{"compound": "GaInS2(100)", "space_group": "C2/c", "system": "11.7-Å-thick slab", "method": "DFT (r2SCAN)", "surface energy [J/m²]": 0.09}
{"compound": "BiMgBaH(11-20)", "space_group": "P3m1", "system": "12.0-Å-thick slab", "method": "PET-OMAD-S (machine-learned potential)", "surface energy [J/m²]": 0.59}
{"compound": "Al6NbTi5(001)", "space_group": "Immm", "system": "5.9-Å-thick slab", "method": "HSEsol", "remark": "doubtful: it includes the strain energy of another functional's geometry", "surface energy [J/m²]": 2.02}
{"compound": "PdPtZr6(100)", "space_group": "I4/mmm", "system": "11.7-Å-thick slab", "method": "DFT (LDA)", "remark": "doubtful: it includes the strain energy of another functional's geometry", "surface energy [J/m²]": 1.96}